DFT results

Crystal & Space group & Case & Method & Surface energy [J/m²] \\
\hline
orthorhombic Dy$_{2}$AsSe(102) surface & Pmmn, No. 59 & - & r²SCAN+rVV10 & 0.87 \\
monoclinic Mg$_{2}$Sn$_{2}$Sb$_{3}$P(100) surface & C2, No. 5 & - & r²SCAN+rVV10 & 0.65 \\
ZrGe7Si16S48 & C2 & (311) surface & r2SCAN meta-GGA & 0.26 \\
orthorhombic BaPdP$_{2}$O$_{7}$(100) surface & Pnma, No. 62 & - & r2SCAN meta-GGA & 0.79 \\
orthorhombic CaTiO$_{3}$(001) surface & Pnma, No. 62 & - & r²SCAN+U+rVV10 & 1.39 \\
cubic CdPo(110) surface & F$\bar{4}$3m, No. 216 & - & r2SCAN meta-GGA & 0.21 \\
(100) tetragonal DyFe4Al8 surface & I4/mmm & - & r2SCAN meta-GGA & 1.65 \\
Rb2Te3 & Pnma & (001) surface & r²SCAN+rVV10 & 0.26 \\
tetragonal In$_{4}$BiTe$_{2}$(101) surface & I4$_{1}$/amd, No. 141 & - & r²SCAN+rVV10 & 0.35 \\
cubic MgPdIn(111) surface & F$\bar{4}$3m, No. 216 & - & r²SCAN+rVV10 & 0.99 \\
Hf2N & Pnnm & (121) surface & r2SCAN meta-GGA & 2.40 \\
Co2AlSn & Fm-3m & (311) surface & r2SCAN meta-GGA & 1.61 \\